Simulation summary

Fe₅Si in P6̄2m, #189 was studied in MVS, where its total magnetic moment per atom equals 2.1 μB/atom. Within DFT-HSE06, Y₂NBi in P4/nmm, #129 (under +4.5% shear between [100] and [001]) is found to have an electronic DOS in a window of about ±0.2 eV centered on the Fermi energy of 0.035 states/eV per atom. Within DFT-r2SCAN, MgYAu₂ in P6₃/mmc, #194 is found to have an incompressibility of 94 GPa. Within DFT-PBEsol, ordered HfGa₀.₅Al₁.₅ in R3̄m, #166 is found to have a heat of formation of -0.5 eV per atom. Within DFT-r2SCAN, Cu₆Fe₂SnS₈ in P4̄m2, #115 (+3% biaxial strain in (001), no Poisson relaxation) (remark: not the ground state) is found to have an average nearest-neighbor distance of 2.335 Å, a shortest Fe–neighbor distance in the first coordination shell of 2.338 Å and a d_max from Fe to its first coordination shell of 2.343 Å. Within DFT-PBEsol, KCuIn2Se4 in I-42m is found to have an atomic volume of 29 Å3/atom. Within DFT-PBEsol, ZnAl2SnN4 in Pm (+2% biaxial strain in the (001) plane) is found to have a strain energy of 9.334 meV/atom and a mean in-plane stress (negative in compression) of 6.526 GPa. Within DFT-HSE06, ordered CsK₀.₅Rb₀.₅S₃ in Cm, #8 is found to have a computed minimum direct band gap of 2.659 eV. CoFePtNi in P4mm, #99 was studied in DFT-r2SCAN, where its electronic DOS in a window of about ±0.2 eV centered on the Fermi energy equals 0.544 states/eV per atom, its Fermi velocity averaged over the Fermi surface equals 4.026 10⁵ m/s, its spin polarisation near the Fermi level equals -51.82 % and its maximum atom-resolved spin moment equals 3.214 μ_B. BiTaSe4 in C2/m (on the lattice of BiTaS4) was studied in r2SCAN+D3(BJ), where its electronic DOS in a window of about ±0.2 eV centered on the Fermi energy equals 0.167 states/eV per atom. Within DFT-HSE06, PdRh₃Ni₄As₂P₂ in Fmm2, #42 is found to have an electronic DOS in a window of about ±0.4 eV centered on the Fermi energy of 0.241 states/eV per atom. In experiments on Sb (α, R-3m), the density is 6.68 g/cm³. Sb in Imma, #74 was studied in rev-vdW-DF2, where its volumetric mass density equals 6.543 g cm⁻³, its average nearest-neighbor distance equals 2.917 Å, its a-axis lattice constant equals 4.323 Å, its lattice parameter b equals 6.259 Å, its c-axis length equals 4.568 Å and its mean distance between the antimony site and the 3 closest atoms equals 2.994 Å.